DFT results

DD-PBE0 on HSE06 geometries run on diamond cubic Si (Fd-3m), Sn on Si's site next to interstitial C, charge +1, spin 1/2, about Cs symmetry, nucleus: Si with 4 Si at 2.33 to 2.36 Å, 3.39 Å from the atom with the most spin, mean of 2 alike (remark: sensitive to the k-mesh) finished: spin density integrated over the atom's Voronoi cell = 0.038 electrons